First-principles data

Q: What does r²SCAN+rVV10 give for Hf₀.₅Zr₀.₅O₂:Ge (Pca2₁, Ge on 3.12% of cation sites) (no applied stress, one SQS realization with cell contents Zr₁₆Hf₁₅GeO₆₄)?
A: The density is 8.118 g/cm³ and the effective polar phonon frequency is 306 cm-1.